Simulation summary

B2GP-PLYP-D3(BJ)//ωB97X-D3(BJ) run on the gas-phase dissociation Mo(NtBu)2(NMe2)2 → Mo(NtBu)(NMe2)2 + NtBu (remark: not checked against measurements; a ground state's spin is unsure) finished: dissociation energy at 0 K = 5.29 eV
B2GP-PLYP-D3(BJ)//ωB97X-D3(BJ) run on gas-phase dissociation CuF(dmap) → CuF + dmap, dmap: 1-dimethylamino-2-propoxo (remark: not checked against measurements) finished: dissociation energy at 0 K = 3.08 eV